AgBiS2 (R-3m), wavelength: 248 / DFT-HSE06 / refractive index at 248 nm on HSE06's bands: 1.51 / birefringence at 248 nm on HSE06's bands: 0.183